{"formula": "Ga7N2P3As2", "sg": "Imm2", "xc": "PET-OMat-S (machine-learned potential)", "Debye temperature from elastic wave velocities [K]": 409.9}
{"formula": "CaMgNH", "sg": "I4_1md, #109", "xc": "PBE+D3(BJ)", "volume per atom [Å3/atom]": 13}